First-principles data

ωB97M-V//ωB97X-D3(BJ) run on gas-phase dissociative electron attachment e⁻ + MgCp(OtBu) → Mg(OtBu) + Cp⁻ (remark: not checked against measurements) finished: thermochemical threshold energy at 0 K = 1.81 eV
PBE0-D3(BJ)//ωB97X-D3(BJ) run on the gas-phase dissociative ionization e⁻ + Cu(nacnac)(CNMe) → Cu(CNMe)⁺ + nacnac + 2 e⁻, CNMe: methyl isocyanide, nacnac: N,N'-dimethyl-2,4-pentanediiminato (remark: not checked against measurements) finished: thermochemical threshold energy at 0 K = 9.71 eV
PBE0-D3(BJ)//ωB97X-D3(BJ) run on gas-phase dissociative ionization e⁻ + SbMe2(SMe) → SbMe2 + SMe⁺ (rearranged) + 2 e⁻ (remark: not checked against measurements) finished: thermochemical threshold energy at 0 K = 10.53 eV
B2GP-PLYP-D3(BJ)//ωB97X-D3(BJ) run on gas-phase negative ion formation via e⁻ + ZrCl3(NiPr2) → ZrCl2(NiPr2) + Cl⁻ (remark: not checked against measurements) finished: thermochemical threshold energy at 0 K = 1.67 eV
B2GP-PLYP-D3(BJ)//ωB97X-D3(BJ) run on gas-phase dissociative ionization e⁻ + BH(tBu)2 → BH(tBu) + tBu⁺ + 2 e⁻ (remark: not checked against measurements) finished: thermochemical threshold energy at 0 K = 10.60 eV
r²SCAN-D4//ωB97X-D3(BJ) run on gas-phase dissociative ionization e⁻ + Sc(allyl)3 → Sc(allyl)2 + allyl⁺ + 2 e⁻ (remark: not checked against measurements) finished: thermochemical threshold energy at 0 K = 11.10 eV
r²SCAN-D4//ωB97X-D3(BJ) run on gas-phase ion-pair formation e⁻ + Ru(CO)2(tBu-dad) → Ru(CO)2⁺ + tBu-dad⁻ + e⁻, tBu-dad: 1,4-di-tert-butyl-1,4-diazabutadiene (remark: not checked against measurements; a ground state's spin is unsure) finished: thermochemical threshold energy at 0 K = 10.21 eV
r²SCAN-D4//ωB97X-D3(BJ) run on gas-phase ion-pair formation e⁻ + MnCp(CO)(OH2) → MnCp(CO)⁻ + H2O⁺ + e⁻ (remark: not checked against measurements; a ground state's spin is unsure) finished: thermochemical threshold energy at 0 K = 11.71 eV
CCSD(T)//ωB97X-D3(BJ) run on gas-phase dissociative electron attachment e⁻ + MnCp(OH) → MnCp⁻ + OH (remark: not checked against measurements) finished: thermochemical threshold energy at 0 K = 3.57 eV
ωB97M-V//ωB97X-D3(BJ) run on gas-phase dissociative ionization e⁻ + CoEt(CO)4 → Co(CO)4 + C2H5⁺ + 2 e⁻ (remark: not checked against measurements; the double hybrid and the other functionals disagree) finished: thermochemical threshold energy at 0 K = 9.46 eV
CCSD(T)//ωB97X-D3(BJ) run on gas-phase dissociative electron attachment e⁻ + MoCp(OH)2 → MoCp(OH) + OH⁻ (remark: not checked against measurements; a ground state's spin is unsure) finished: thermochemical threshold energy at 0 K = 1.97 eV
r²SCAN-D4//ωB97X-D3(BJ) run on the gas-phase dissociative ionization e⁻ + CoCp(PF3) → CoCp⁺ + PF3 + 2 e⁻ (remark: not checked against measurements) finished: thermochemical threshold energy at 0 K = 9.03 eV
CCSD(T)//ωB97X-D3(BJ) run on gas-phase ion-pair formation e⁻ + IrCp(CO) → IrCp⁻ + CO⁺ + e⁻ (remark: not checked against measurements; a ground state's spin is unsure) finished: thermochemical threshold energy at 0 K = 15.60 eV
r²SCAN-D4//ωB97X-D3(BJ) run on gas-phase dissociative ionization e⁻ + V(O)Et3 → VEt3⁺ (rearranged) + O + 2 e⁻ (remark: not checked against measurements) finished: thermochemical threshold energy at 0 K = 12.99 eV
r²SCAN-D4//ωB97X-D3(BJ) run on the gas-phase dissociative electron attachment e⁻ + Pt(OH)(acac) → Pt(acac)⁻ + OH, acac: acetylacetonato (remark: not checked against measurements) finished: thermochemical threshold energy at 0 K = 2.45 eV
CCSD(T)//ωB97X-D3(BJ) run on gas-phase dissociative ionization e⁻ + MoCl2(NMe2) → MoCl2 + NMe2⁺ (rearranged) + 2 e⁻ (remark: not checked against measurements) finished: thermochemical threshold energy at 0 K = 9.25 eV
CCSD(T)//ωB97X-D3(BJ) run on gas-phase dissociative ionization e⁻ + SiCl3(OSiMe3) → SiCl3 + OSiMe3⁺ (rearranged) + 2 e⁻ (remark: not checked against measurements) finished: thermochemical threshold energy at 0 K = 12.02 eV
B2GP-PLYP-D3(BJ)//ωB97X-D3(BJ) run on gas-phase dissociative electron attachment e⁻ + Cu(nacnac)(NCMe) → Cu(NCMe)⁻ (as loosely held pieces) + nacnac, NCMe: acetonitrile, nacnac: N,N'-dimethyl-2,4-pentanediiminato (remark: not checked against measurements; spin-contaminated) finished: thermochemical threshold energy at 0 K = 3.37 eV
PBE0-D3(BJ)//ωB97X-D3(BJ) run on gas-phase dissociative ionization e⁻ + CrO2(NEtMe)2 → CrO(NEtMe)2 + O⁺ + 2 e⁻ (remark: not checked against measurements; the double hybrid and the other functionals disagree) finished: thermochemical threshold energy at 0 K = 18.50 eV
ωB97M-V//ωB97X-D3(BJ) run on the gas-phase dissociative electron attachment e⁻ + Se(NEt2)(OH) → Se(NEt2) + OH⁻ (remark: not checked against measurements) finished: thermochemical threshold energy at 0 K = 0.85 eV
CCSD(T)//ωB97X-D3(BJ) run on gas-phase dissociative electron attachment e⁻ + MoCl4(OMe) → MoCl3(OMe) + Cl⁻ (remark: not checked against measurements; some of this molecule's thresholds have a large triples correction) finished: thermochemical threshold energy at 0 K = -1.12 eV
ωB97M-V//ωB97X-D3(BJ) run on gas-phase dissociative electron attachment e⁻ + BMe2(OPh) → BMe2⁻ + OPh (remark: not checked against measurements) finished: thermochemical threshold energy at 0 K = 5.05 eV
B2GP-PLYP-D3(BJ)//ωB97X-D3(BJ) run on gas-phase dissociative ionization e⁻ + Mg(NHMe)(NEtMe) → Mg(NEtMe) + NHMe⁺ (rearranged) + 2 e⁻ (remark: not checked against measurements) finished: thermochemical threshold energy at 0 K = 9.12 eV
ωB97M-V//ωB97X-D3(BJ) run on gas-phase DEA channel WCl5(py) + e⁻ → WCl5⁻ + py, py: pyridine (remark: not checked against measurements) finished: thermochemical threshold energy at 0 K = -2.27 eV
PBE0-D3(BJ)//ωB97X-D3(BJ) run on gas-phase dissociative electron attachment e⁻ + YH(NMe2)2 → YH(NMe2)⁻ + NMe2 (remark: not checked against measurements) finished: thermochemical threshold energy at 0 K = 2.88 eV
ωB97M-V//ωB97X-D3(BJ) run on gas-phase dissociative ionization e⁻ + Ti(OMe)4(OMe2) → Ti(OMe)3(OMe2)⁺ + OCH3 + 2 e⁻ (remark: not checked against measurements) finished: thermochemical threshold energy at 0 K = 8.83 eV
ωB97M-V//ωB97X-D3(BJ) run on gas-phase dissociative ionization e⁻ + TaCl3(NMe2) → TaCl3 + NMe2⁺ (rearranged) + 2 e⁻ (remark: not checked against measurements; a ground state's spin is unsure; spin-contaminated) finished: thermochemical threshold energy at 0 K = 9.45 eV
B2GP-PLYP-D3(BJ)//ωB97X-D3(BJ) run on dissociative ionization of gas-phase MoCl5(NiPr2) by electron impact to give MoCl4(NiPr2)⁺ + Cl + 2e⁻ (remark: not checked against measurements) finished: thermochemical threshold energy at 0 K = 8.55 eV
r²SCAN-D4//ωB97X-D3(BJ) run on gas-phase ion-pair formation e⁻ + RhCp(vtms) → Rh(vtms)⁺ (rearranged) + Cp⁻ + e⁻, vtms: vinyltrimethylsilane (remark: not checked against measurements) finished: thermochemical threshold energy at 0 K = 7.95 eV
CCSD(T)//ωB97X-D3(BJ) run on gas-phase dissociative electron attachment e⁻ + YCl2(OiPr) → YCl(OiPr)⁻ + Cl (remark: not checked against measurements) finished: thermochemical threshold energy at 0 K = 4.02 eV
CCSD(T)//ωB97X-D3(BJ) run on gas-phase dissociative ionization e⁻ + GeMe2(CF3) → GeMe2⁺ + CF3 + 2 e⁻ (remark: not checked against measurements) finished: thermochemical threshold energy at 0 K = 10.10 eV
r²SCAN-D4//ωB97X-D3(BJ) run on gas-phase dissociative ionization e⁻ + AsMe2(SMe) → AsMe2 + SMe⁺ (rearranged) + 2 e⁻ (remark: not checked against measurements) finished: thermochemical threshold energy at 0 K = 10.50 eV